{"compound": "RhAl", "space_group": "Pm-3m, No. 221", "system": "Nb in solid solution, rich limits set by the pure elements or spontaneous vacancies, ignoring other compounds", "method": "RPBE on r2SCAN geometries", "remark": "the same calculation in r2SCAN missed its lab check", "equilibrium activation energy of diffusion by Al vacancies, from its most stable site (Rh-rich) [eV]": 2.61, "equilibrium activation energy of diffusion by Al vacancies, from its most stable site (Al-rich) [eV]": 4.96}